Simulation summary

formula; symmetry; case; method; remark; result
reaction RhCp(CO)2* + O* → RhCp(CO)* + CO2* on Rh(111) precovered with 10.2 O per nm²; -; periodic surface cell of 1.57 square nanometres; harmonic transition-state theory on RPBE//rev-vdW-DF2; may be too fast, as any rise to the separated fragments isn't counted; "log10 of the forward rate constant in s⁻¹ (200 °C, per site at unit coverages) -0.3; log10 of the forward rate constant in s⁻¹ (300 °C, per site at unit coverages) 2.0; log10 of the forward rate constant in s⁻¹ (400 °C, per site at unit coverages) 3.7"
the gas-phase ion-pair formation e⁻ + TiMeCl2 → TiMeCl⁺ + Cl⁻ + e⁻; -; -; B2GP-PLYP-D3(BJ)//ωB97X-D3(BJ); not checked against measurements; thermochemical threshold energy at 0 K 8.66 eV
gaseous AlH2(nPr); -; name: dihydrido(propyl)aluminium; binary-encounter-Bethe (BEB) theory on Hartree-Fock orbitals with an ωB97M-V threshold; not checked against measurements; "total electron-impact ionization cross section at 10 eV 0.0402 Å²; total electron-impact ionization cross section at 12 eV 0.453 Å²; total electron-impact ionization cross section at 15 eV 1.75 Å²; total electron-impact ionization cross section at 20 eV 4.73 Å²; total electron-impact ionization cross section at 30 eV 8.76 Å²; total electron-impact ionization cross section at 50 eV 11.7 Å²"
amorphous InGaZnO4 generated with a cooling rate of 3 K/ps; -; "O atom (bonded to 1 In and 2 Zn; 2.58 Å from the defect) at an O vacancy (charge 0; the missing O was bonded to 1 In, 1 Ga and 2 Zn; nearest metals Ga at 1.7 Å, Zn at 1.7 Å, In at 2.6 Å, Zn at 2.8 Å and Ga at 3.7 Å)"; r²SCAN; "such values missed their lab check; a learned potential made the glass"; "quadrupole coupling C_Q of ¹⁷O 5.03 MHz; field-gradient asymmetry η 0.83"
rhombohedral CaSi2 (calcium disilicide); R-3m; V_Ca-V_Si divacancy; r²SCAN; "not checked against measurements; uses lower magnetic states in which it wasn't relaxed"; "migration volume (in the basal plane) -10.5 Å³; Vineyard attempt frequency (in the basal plane) 67 THz; magnitude of the saddle's imaginary frequency (in the basal plane) 3.6 THz"
P21/c Hf0.5Zr0.5O2 with 6.25% of the cations replaced by Y, charge-balanced by O vacancies at 1.56% site concentration; -; epitaxial constraint: polar phase (001), biaxial strain +3%, orientation of lowest energy for this phase, 1 SQS, Hf15Zr15Y2O63; GGA-PBEsol; not checked against measurements; "shortest edge of the pseudocubic cell 5.119 Å; middle edge of the pseudocubic cell 5.201 Å; longest edge of the pseudocubic cell 5.411 Å"
gas-phase reaction Ru(tfac)2 → Ru(tfac) + tfac; -; tfac: trifluoroacetylacetonato; a collision-limit estimate on ωB97M-V//PBE0-D3(BJ); "not checked against measurements; a ground state's spin is unsure"; "log10 of an upper bound on the high-pressure rate constant in s⁻¹ (200 °C) -26.6; log10 of an upper bound on the high-pressure rate constant in s⁻¹ (300 °C) -18.2; log10 of an upper bound on the high-pressure rate constant in s⁻¹ (400 °C) -12.3"
hydrogen transfer from adsorbed SiH2N(C(CH3)(NCH3))(CH3) to the Ni-terminated δ-Ni2Si(100) surface (b < a < c cell) leaving adsorbed SiHN(C(CH3)(NCH3))(CH3); -; -; optB88-vdW//rev-vdW-DF2; not checked against measurements; reaction energy (each species adsorbed separately) 0.16 eV
beta-trisilicon tetranitride; -; oxygen–hafnium complex (O(i)–Hf(Si)), charge -2, C1 but nearly Cs symmetry, atom: the defect's O, with 1 Si and 1 Hf as neighbours; r²SCAN; -; "single-atom (Einstein) wavenumber (stiffest axis, with all other atoms held) 823 cm-1; single-atom (Einstein) wavenumber (middle axis, with all other atoms held) 482 cm-1; single-atom (Einstein) wavenumber (softest axis, with all other atoms held) 276 cm-1"
conversion of adsorbed IrCl(CO)3 and adsorbed aluminum into adsorbed Ir(CO)3 and adsorbed AlCl on Ir(111); -; -; RPBE//rev-vdW-DF2; -; activation barrier from the separately adsorbed reactants 0.09 eV
cubic GaP (gallium monophosphide); F-43m; antiphase domain boundary on (110), 2% biaxial in-plane compression, following lateral sliding out of the ideal configuration; PBEsol on r²SCAN geometries; not checked against measurements; fault energy 524 mJ/m²
α-quartz SiO2; P3221; P on Si's site next to a vacancy of O, net spin 0 μB at charge +3 and 1 μB at charge +2, in a metastable form at charge +3; r²SCAN; "the pair isn't bound at some charges; an unsure charge correction; one charge would lose its carrier to a band; from an extrapolated curve; such values missed their lab check"; "relaxation energy (charge +3, from the geometry of charge +2) 2.28 eV; Huang Rhys factor (charge +3, from the geometry of charge +2) 63"
Al(N(CH3)2)Cl adspecies on (110)-oriented NiAl ending in a mixed Al/Ni layer; -; -; rev-vdW-DF2; this method missed its lab check; formation energy (against Al(s), CH4(g), NH3(g), HCl(g) and H2(g)) -1.36 eV
amorphous In-Ga-Zn oxide (In:Ga:Zn = 3:2:1); -; "In atom (bonded to 5 O; 2.87 Å from the defect) at interstitial H (charge +1; as a hydroxyl; nearest metals In at 2.5 Å, In at 2.7 Å, In at 2.7 Å, In at 2.9 Å and Ga at 2.9 Å)"; r²SCAN; "such values missed their lab check, which had only other elements; a learned potential made the glass"; "quadrupole coupling C_Q of ¹¹⁵In -280 MHz; field-gradient asymmetry η 0.87"
In-Ga-Zn oxide (amorphous, 2:3:1 metal atomic ratio); -; "Ga atom (neighbours O at 1.85, 1.86 and 1.86 Å; H at 1.61 Å; nearest metal Ga at 3.08 Å; 1.61 Å from the defect) at an O vacancy holding one H (charge +1; as H on metal; the missing O was bonded to 1 In, 2 Ga and 1 Zn; nearest metals Ga at 2.0 Å, Ga at 2.2 Å, Zn at 2.2 Å, In at 2.6 Å and Ga at 2.9 Å)"; r²SCAN; "not checked against measurements; a learned potential made the glass; includes a lasting rearrangement of the glass; without the cell's charged background, about 0.2 eV higher per unit of positive charge; with the core hole its sign may differ"; "initial-state Ga 1s binding-energy shift (relative to its element's mean in the defect-free film) 0.34 eV; initial-state Ga 1s binding-energy shift (relative to the same atom without the defect) 0.23 eV"
an O vacancy near the interface of SiO2 on Si(001) (model 2); -; 5.2 Å into the amorphous SiO2 from interface 1, at a site bonded to 2 Si; HSE; "one site in one model; this method missed its lab check"; effective correlation energy U (charge +1) -2.13 eV
clean tungsten (110) surface; -; "reaction Al(iBu)3 → C12H26Al* + H* (by C-H scission; Al(iBu)3 = triisobutylaluminium), 1.48 nm² periodic slab model"; optB88-vdW//r²SCAN+rVV10; r2SCAN+rVV10 missed its lab check on barriers; "activation barrier (from the adsorbed state) 0.45 eV; transition-state energy (relative to the separated reactants) -2.09 eV"
FeSi-type ZrSb; -; geometry optimized at the r²SCAN level; PBEsol + Boltzmann transport with a constant mean free path; not checked against measurements; "transverse orbital magnetoresistance Δρ/ρ (averaged over three axes, with field times mean free path at 100 T nm) 0.70 %; transverse orbital magnetoresistance Δρ/ρ (averaged over three axes, with field times mean free path at 1000 T nm) 24 %; longitudinal orbital magnetoresistance Δρ/ρ (averaged over three axes, with field times mean free path at 100 T nm) 0.14 %; longitudinal orbital magnetoresistance Δρ/ρ (averaged over three axes, with field times mean free path at 1000 T nm) 3.1 %"
Au adsorbed on free-standing single-layer 2H-MoS2; -; -; rev-vdW-DF2; not checked against measurements; formation energy when neutral (from fcc Au) 2.46 eV
Si(100)-(2×1), with one NH2 and one H on each dimer, and every NH2 on the same side of the row; -; reaction N-H* + SiH(NMe2)3 → N-SiH(NMe2)2* + HNMe2 (first ligand exchange), 1.18 nm² cell; RPBE//r²SCAN+rVV10; not checked against measurements; "adsorption energy before reaction (negative if bound) 0.44 eV; reaction energy (from the separated reactants to the separated products) 0.09 eV; reaction energy (from the separated reactants to the separated products, at the best site found) 0.22 eV; reaction energy (from the separated reactants to the adsorbed products, before desorption) 0.48 eV; desorption energy of the gaseous product -0.39 eV"
isolated slab with 6 metal-atom layers built from bulk P21/c ZrO2 in the (010) orientation; -; double-sided H2O adsorption, 2 per side per 27 Å² cell; r²SCAN+rVV10; "not checked against measurements; sensitive to the arrangement of H"; "mean cation Bader charge in cation layer 1 (counted from the face with the higher vacuum level) 2.70 e; mean cation Bader charge in cation layer 2 (counted from the face with the higher vacuum level) 2.67 e; mean cation Bader charge in cation layer 3 (counted from the face with the higher vacuum level) 2.67 e; mean cation Bader charge in cation layer 4 (counted from the face with the higher vacuum level) 2.67 e; mean cation Bader charge in cation layer 5 (counted from the face with the higher vacuum level) 2.67 e; mean cation Bader charge in cation layer 6 (counted from the face with the higher vacuum level) 2.70 e"
Ti(CH3C(CH3)O) adsorbed on Si-terminated C49-TiSi2(021) (axes a < c < b); -; -; rev-vdW-DF2; -; "shortest bond from adsorbate Ti to surface Si 2.56 Å; shortest bond from adsorbate Ti to surface Ti 2.84 Å; shortest bond from adsorbate C to surface Si 1.99 Å; C-C bond length within the adsorbate 1.52 Å; Ti-O bond length within the adsorbate 1.83 Å; C-O bond length within the adsorbate 1.45 Å"
3C-SiC; F-43m; interstitial K; r²SCAN with HSE06 band edges; a lower state may be missing; "highest stable charge 1 e; lowest stable charge 0.00 e"
initially clean α-MoO3(010) surface with 0.8 O atoms per nm² each replaced by 2 F; -; in-plane supercell area: 1.29 nm2; r²SCAN+rVV10; the slab may be too thin; shift of the vacuum level from the unmodified surface (against the potential deep in the slab) -0.05 eV